Computed values

HSE06 gives a neutral Bi-site vacancy (VBi) in orthorhombic Ga2BiSbO8 in Cmmm, #65 (48-atom supercell, elemental reference states) (remark: doubtful: it includes the strain energy of another functional's geometry) a formation energy of 11.67 eV.